Simulation summary

| Crystal | Symmetry | System | Method | Maximum power factor per unit relaxation time (PF/τ) at room temperature [×10¹⁰ W/(m K² s)] | Maximum power factor per unit relaxation time (PF/τ) at 600 K [×10¹⁰ W/(m K² s)] | Maximum power factor per unit relaxation time (PF/τ) at 900 K [×10¹⁰ W/(m K² s)] |
|---|---|---|---|---|---|---|
| Ho2O2Se | P-3m1 | electrons | HSE06 | 8.7 | 24 | 43 |